With r2SCAN, we obtain for wurtzite Al0.75Sc0.25N with Zn on 18.8% of the cation sites and compensating vacancies on 6.25% of the N sites (stress-free, one quasi-random Al27Sc12Zn9N45 cell, single domain) (remark: not checked against measurements) an elastic constant C11 of 258 GPa, an elastic constant C12 of 125 GPa, an elastic constant C13 of 108 GPa, an elastic constant C33 of 189 GPa and an elastic constant C44 of 80 GPa.
Calculations on gallium on the molybdenum site (GaMo) in molybdenite (molybdenum disulfide) (#194) with r2SCAN+rVV10 with HSE06 band edges (remark: this method missed its lab check) yield a highest stable charge of 0.00 e.
With r2SCAN, we obtain for an O atom (bonded to 3 In and 1 Zn; 2.98 Å from the defect) at an O vacancy holding two H (charge +2; as one H on metal and a hydroxyl; the missing O was bonded to 1 In, 1 Ga and 1 Zn; nearest metals Ga at 1.8 Å, In at 2.4 Å, Zn at 2.5 Å, Zn at 3.0 Å and Ga at 3.6 Å) in amorphous InGaZnO<sub>4</sub> (remark: not checked against measurements; a learned potential made the glass; without the cell's charged background, about 0.2 eV higher per unit of positive charge; with the core hole its sign may differ) an initial-state O 1s binding-energy shift (relative to its element's mean in the defect-free film) of 0.29 eV and an initial-state O 1s binding-energy shift (relative to the same atom without the defect) of 0.03 eV.
Calculations on the removal of one surface atom as ZnBr2(g) on hydroxylated wurtzite ZnO(0001), with 5.6 bridging OH per nm², after replacing 3.7 OH per nm² by Br (1.08 nm² cell) with RPBE//r2SCAN+rVV10 (remark: not checked against measurements; an upper bound; the polar slab has an unscreened field) yield a removal energy (at the easiest site found, with any ligands taken from the surface) of 2.37 eV.
With HSE06, we obtain for interstitial H in HfO2 (Pca21) (charge 0, spin 1/2, about C1 symmetry, nucleus: O with 4 Hf at 2.11 to 2.27 Å, 2.62 Å from the atom with the most spin) (remark: this charge is never the stable one; the electron may be partly the host's own; the sign means little, as η is near 1) a quadrupole coupling eQVzz/h of ¹⁷O of -1.18 MHz and a field-gradient asymmetry η of 0.91.
With CCSD(T)//ωB97X-D3(BJ), we obtain for dissociative electron capture by MgH to give Mg + H⁻ in the gas phase (remark: not checked against measurements) a thermochemical threshold energy at 0 K of 0.54 eV.
With PBEsol ΔSCF on r2SCAN+rVV10 geometries, we obtain for a surface Al atom (bonded to 3 N, and to Cl of the adsorbate; level with the adsorbate-free surface's top heavy atom) beside reacted SiH2Cl2 (split into ClH2Si (on Al and N) and Cl (on Al)) on bare AlN(10-10) (coverage 1.08 per nm²) (remark: its lab check passed, but had no case like this; its calibration, in a metal, may not carry over; other products may be lower) a core-level Al 2p3/2 binding energy (from the vacuum level of the adsorbate-free surface, calibrated to one measured line) of 78.65 eV.
Calculations on an adlayer of Me-amd on Al/Co-terminated CoAl(110) (1.6 nm² cell, Me-amd: N,N'-dimethylacetamidinate) with optB88-vdW//rev-vdW-DF2 (remark: not checked against measurements) yield a mean formation energy per adsorbate (0.6 per nm², against CH4(g), NH3(g) and H2(g)) of 2.71 eV, a mean formation energy per adsorbate (1.9 per nm², against CH4(g), NH3(g) and H2(g)) of 2.71 eV, a mean formation energy per adsorbate (2.5 per nm², against CH4(g), NH3(g) and H2(g)) of 2.76 eV, a mean formation energy per adsorbate (3.1 per nm², against CH4(g), NH3(g) and H2(g)) of 2.89 eV and a mean formation energy per adsorbate (3.8 per nm², against CH4(g), NH3(g) and H2(g)) of 3.15 eV.
With PBE0-D3(BJ)//ωB97X-D3(BJ), we obtain for H⁻ production by DEA to gas-phase SiH(SH) with Si(SH) as the neutral fragment (remark: not checked against measurements) a thermochemical threshold energy at 0 K of 2.45 eV.
Calculations on the reaction CH3* + H* → CH4(g) (recombinative desorption) at the two atoms of the upper terrace's last dimer (Ge-CH3 and Ge-H) on H-covered Si(001)-(2×1) with rebonded SB step edges, apart from the reacting sites (slab model with a 4.73 nm² lateral cell) with HSE06-D3(BJ)//r2SCAN+rVV10 (remark: not checked against measurements) yield a reaction energy (to the separated products) of 1.11 eV, a reaction energy (to the adsorbed products, before desorption) of 0.91 eV and a desorption energy of the gaseous product of 0.20 eV.
Calculations on an inhibitor layer of chlorotrimethylsilane (bound by SiMe3Cl + H* → SiC3H9* + HCl) on amorphous SiO2 with 4.1 OH per nm² (1.45 nm² cell, 0.7 molecules per nm²) with r2SCAN+rVV10 (remark: one patch of a glass that a learned potential made; the slab has a lower form; this layer may not form) yield a mean length of the Si-O bonds to the surface of 1.65 Å, a mean Bader charge of a molecule's largest adsorbed fragment of 0.89 e and a change in the cell's dipole moment from the uninhibited surface (positive if its positive end points outward) of 0.08 e Å.
Calculations on a loss peak (mostly the Si-H stretch of SiH bonded to three C) in the infrared difference spectrum (after less before, reacting groups only, field normal to the surface, 20 cm-1 line width) of the step H* + H* → H2(g) (at two neighbouring atoms of a step's edge (Si-H and Si-H); with very narrow terraces) on H-terminated 4H-SiC(000-1) with bilayer steps (computational cell 2.6 nm² in area) with r2SCAN+rVV10 (remark: the product may have lower forms) yield a harmonic wavenumber of 2137 cm-1.
Calculations on surface-bound Al(CH<sub>3</sub>CH(CH<sub>2</sub>)CH<sub>3</sub>)I2 on the (110) facet of gamma-phase TiAl terminated by aluminum atoms with r2SCAN+rVV10//rev-vdW-DF2 (remark: the same calculation in rev-vdW-DF2 missed its lab check on binding energies; some starts fell apart, so it may be short-lived; the slab's lower magnetic state isn't used) yield a harmonic free energy of adsorption at 10 Pa (200 °C) of -0.65 eV, a harmonic free energy of adsorption at 10 Pa (300 °C) of -0.36 eV and a harmonic free energy of adsorption at 10 Pa (400 °C) of -0.08 eV.
With LAK on r2SCAN geometries, we obtain for an H atom (neighbours In at 2.00 Å (which has 5 O), In at 2.13 Å (5 O), In at 2.16 Å (4 O); nearest O at 2.63 and 2.76 Å) at an O vacancy holding two H (charge 0; as two H on metals; the missing O was bonded to 4 In; nearest metals In at 2.1 Å, In at 2.2 Å, In at 2.3 Å, In at 2.3 Å and In at 3.4 Å) in a-In–Ga–Zn–O with cation ratio In:Ga:Zn = 10:1:1 (remark: such values missed their lab check, which had only other elements; a learned potential made the glass; the sign means little, as η is near 1) a quadrupole coupling C_Q of ²H of -0.029 MHz and a field-gradient asymmetry η of 0.99.
With r2SCAN+rVV10, we obtain for the reaction N-H* + Ru(EtCp)2 → N-Ru(EtCp)* + EtCpH (Ru(EtCp)2 = bis(ethylcyclopentadienyl)ruthenium) at a full inhibitor layer of butyltrihydroxysilane (bound by Si(nBu)(OH)3 + NH2* → SiC4H11O3* + NH3; 3.4 per nm²) on non-crystalline Si<sub>3</sub>N<sub>4</sub> with 4.3 surface NH<sub>2</sub> and 4.3 surface NH per square nanometer (1.16 nm² of surface per supercell) (remark: not checked against measurements; from a constrained structure, not a true saddle; its edge-sharing tetrahedra may be unusually reactive; one patch of a glass that a learned potential made; the slab has a lower form) a transition-state energy (relative to the separated reactants) of 5.45 eV, an activation barrier (from the adsorbed state) of 6.41 eV and a shift of the transition-state energy by the inhibitor (inhibited less uninhibited surface, each at its best site) of 3.84 eV.
With LAK + Boltzmann transport with a constant relaxation time, we obtain for the copper tin telluride Cu<sub>2</sub>SnTe<sub>3</sub> (#44) (r2SCAN cell and atomic positions, with b > c > a) (remark: the same calculation in r2SCAN missed its lab check on Hall coefficients for a constant mean free path; without dispersion, so weakly bound layers or chains may lie too far apart; its Fermi surface is small, so slight doping could change this greatly; it has a gap, or nearly one, in some functional, so may be no metal; a component's sign depends on the scattering that is assumed; so anisotropic that a polycrystal's value can lie far from the mean) an ordinary weak-field Hall coefficient at 295 K (negative if electron-like) (field along a) of -714 ×10⁻¹⁰ m³/C, an ordinary weak-field Hall coefficient at 295 K (negative if electron-like) (field along b) of -365 ×10⁻¹⁰ m³/C, an ordinary weak-field Hall coefficient at 295 K (negative if electron-like) (field along c) of -755 ×10⁻¹⁰ m³/C and an ordinary weak-field Hall coefficient at 295 K (negative if electron-like) (averaged over directions) of -611 ×10⁻¹⁰ m³/C.
With LAK on r2SCAN geometries, we obtain for F-43m InP containing 3.1×10²⁰ cm⁻³ of Si_P defects (1.56% of P sites) (non-SOC calculation, ordered array of charge-neutral dopants, undoped r2SCAN+rVV10 cell parameters) (remark: the same calculation in HSE06 missed its lab check) a rise of the absorption edge of 0.120 eV.
Calculations on the etch step *SnF + *O + HF(g) + HF(g) → *SnF-F + *O-H + HF(g) (HF splitting its H-F bond over SnF and O, with a second HF as the proton's relay) on fluorinated rutile SnO2(110), with 4.7 terminal F and 4.7 bridging F per nm² (1.29 nm² cell) with rev-vdW-DF2//r2SCAN+rVV10 (remark: not checked against measurements; other bonds change too; sensitive to the slab's thickness; the product isn't quite the equation's) yield a reaction energy (from the separated reactants to the separated products) of 1.12 eV, a reaction energy (from the separated reactants to the adsorbed products, before desorption) of 0.52 eV and a desorption energy of the gaseous product of 0.60 eV.
With r2SCAN, we obtain for layered hexagonal (held flat) AlN with Gd on 8.33% of the cation sites (clamped to the wurtzite phase's (0001) plane at -3% biaxial strain, one quasi-random Al44Gd4N48 cell) (remark: not checked against measurements) a lattice constant a of 3.077 Å and a lattice constant c of 5.414 Å.
Calculations on the etch step *PtCl3 + *Cl → PtCl4(g) (the Pt is an adatom, and takes Cl from the terrace) on Pt(111) with 3.7 Cl per nm² on its terrace (1.07 nm² cell) with r2SCAN+rVV10 (remark: not checked against measurements; a higher saddle may lie on the way; its electronic state is in doubt) yield an activation barrier of 0.51 eV and a reverse barrier (from the adsorbed products) of 0.42 eV.
Calculations on CCHC(O)CHCCHC(a) → CCHCCHCO(a) + CHC(a) on the ruthenium (0001) surface with harmonic transition-state theory on RPBE//rev-vdW-DF2 yield a log10 of the forward rate constant in s⁻¹ (200 °C) of 1.6, a log10 of the forward rate constant in s⁻¹ (300 °C) of 3.7, a log10 of the forward rate constant in s⁻¹ (400 °C) of 5.2 and a log10 of the backward rate constant in s⁻¹ (300 °C, per site at unit coverages) of 3.1.
Calculations on Mo(CH<sub>3</sub>C(CH<sub>2</sub>)(CH<sub>3</sub>)N)((CH<sub>3</sub>)<sub>3</sub>CN)* → Mo((CH<sub>3</sub>)<sub>3</sub>CN)* + CH<sub>3</sub>C(CH<sub>2</sub>)(CH<sub>3</sub>)N* on the Mo(110) surface with optB88-vdW//rev-vdW-DF2 (remark: this method puts whole depositions too far uphill; a ligand is bound by another atom than usual; a bond is so stretched that an adsorbate may be little more than its pieces) yield a reaction energy (each species adsorbed separately) of 0.07 eV.
Calculations on the aqueous cleavage of the Si-N bond of Si(NH2)3-NH2 (a cluster model of silicon nitride) by acetic acid (associative pathway, 3 additional explicit waters, etchant concentration 1 mol/L) with ωB97M-V/C-PCM//B3LYP-D4 (remark: this method missed its lab check; ωB97M-V's Si-N barriers are far below those from measured etch rates) yield a Gibbs energy barrier at 25 °C (largest rise from the reactants or any minimum reached first) of 34.5 kJ/mol and a log10 of the Eyring rate per bond in s⁻¹ (25 °C, 1 mol/L of etchant) of 6.8.
Calculations on the aqueous etch step in which HF breaks the Si-N bond of Si(OH)<sub>2</sub>-NH in silicon nitride modeled as the ring cluster Si(OH)<sub>2</sub>NH(SiH<sub>2</sub>NH)<sub>3</sub> (associative pathway, 3 additional explicit waters, etchant concentration 1 mol/L) with PBE0-D3(BJ)/SMD//B3LYP-D4 (remark: this method missed its lab check; ωB97M-V's Si-N barriers are far below those from measured etch rates) yield a Gibbs energy barrier at 25 °C (largest rise from the reactants or any minimum reached first) of 50.1 kJ/mol and a log10 of the Eyring rate per bond in s⁻¹ (25 °C, 1 mol/L of etchant) of 4.0.
With LAK on r2SCAN geometries, we obtain for an O atom (bonded to 2 In and 1 Ga; 3.19 Å from the defect) at an O vacancy holding one H (charge -1; as H on metal; the missing O was bonded to 1 In, 1 Ga and 1 Zn; nearest metals Zn at 1.5 Å, Ga at 1.6 Å, In at 2.4 Å, Ga at 3.1 Å and Zn at 3.3 Å) in a-In–Ga–Zn–O with cation ratio In:Ga:Zn = 1:3:2 (remark: such values missed their lab check; a learned potential made the glass; the structure isn't a minimum in HSE06; metals trap two of the electrons, and in HSE06 such forms are almost never as stable as charge +1) a quadrupole coupling C_Q of ¹⁷O of 4.72 MHz.
Calculations on F-43m SiGe containing 3.7×10²⁰ cm⁻³ of Ga_Ge defects (1.56% of Ge sites) (ordered alloy, periodically repeated neutral dopants, lattice constants fixed at the undoped r2SCAN values, no SOC) with TASK on r2SCAN geometries (remark: not checked against measurements) yield a dopant scattering potential for holes (rms matrix element times cell volume, between states 0.49 Å⁻¹ apart and 0.26 eV from the band edge) of 48 eV Å³.
Calculations on a shorted capacitor of tetragonal (P4mm) PbTiO3 (001) between SrO-ended SrRuO3(001) electrodes (17 cation planes thick, ending in TiO2, cubic perovskite SrRuO3 strained to fit the film, abrupt single-domain model, with Hf in place of all the outermost cations at its top interface, polarized away from the top interface, planes counted from the interface that the polarization points away from) with r2SCAN+rVV10 (remark: not checked against measurements) yield an out-of-plane polar cation-anion offset in cation plane 7 of 0.24 Å, an out-of-plane polar cation-anion offset in cation plane 8 of 0.29 Å, an out-of-plane polar cation-anion offset in cation plane 9 of 0.24 Å, an out-of-plane polar cation-anion offset in cation plane 10 of 0.29 Å, an out-of-plane polar cation-anion offset in cation plane 11 of 0.24 Å and an out-of-plane polar cation-anion offset in cation plane 12 of 0.29 Å.
With r2SCAN, we obtain for the 12 O atoms (those within 4 Å of the defect) at an O vacancy holding one H (charge +1; as H on metal; the missing O was bonded to 3 In and 1 Zn; nearest metals In at 1.9 Å, Zn at 2.0 Å, In at 2.5 Å, In at 3.1 Å and Zn at 3.5 Å) in amorphous In-Ga-Zn oxide (In:Ga:Zn = 4:2:3) (remark: not checked against measurements; a learned potential made the glass; without the cell's charged background, about 0.2 eV higher per unit of positive charge) a mean initial-state O 1s binding-energy shift (relative to the same atoms without the defect) of 0.08 eV.
With rev-vdW-DF2, we obtain for the RhO(hfac) species adsorbed on a (111)-oriented rhodium surface (hfac: hexafluoroacetylacetonate) a net Bader charge on the adsorbate of -1.03 e, a work function change on adsorption (one adsorbate per 1.57 nm²) of 0.22 eV and a highest harmonic wavenumber of the adsorbate of 3009 cm-1.
Calculations on random substitution of vanadium by silicon in VSi<sub>2</sub> (vanadium disilicide) (#180) (12.2 defects per 100 lattice sites, i.e. 37% of the V sublattice, static lattice, directionally averaged) with r2SCAN + Kubo-Greenwood on PBEsol geometries (remark: not checked against measurements; the host has few or slow carriers, so it may be off severalfold; the lattice partly rebuilt itself on relaxing; not fully relaxed) yield a residual resistivity of 185 μΩ cm and a residual resistivity per defect concentration of 15 μΩ cm per % of sites.
Calculations on the elementary step CCHCHCC* + * → CCHCHC* + C* on Ir(211) with r2SCAN+rVV10//rev-vdW-DF2 (remark: the same calculation in rev-vdW-DF2 missed its lab check; the barrier may be too low, as DFT didn't follow the whole path) yield an activation barrier from the adsorbed reactant of 1.35 eV.
Calculations on a Si DB (back bonds: 2 Ge, 1 O) near the HfO<sub>2</sub>/SiO<sub>2</sub>/Si<sub>0.75</sub>Ge<sub>0.25</sub>(001) interface (Si<sub>0.75</sub>Ge<sub>0.25</sub> pseudomorphic to Si) (0.4 Å into the Si0.75Ge0.25 from interface 4, the lower (001) face of Si0.75Ge0.25 against SiO2, total charge 0, reaction: among the atoms of Si-H + HCl, a step that breaks Si-H, O-H and Hf-Cl and forms Si-Cl and H-H) with HSE06 + transition-state theory with a kT/h prefactor (remark: one path at one site in one model; a more direct path may be much lower; the products have a lower arrangement; not checked against measurements) yield a log10 of the zero-point-corrected reverse rate per second (at 125 °C) of -0.8 and a log10 of the zero-point-corrected reverse rate per second (at 400 °C) of 5.0.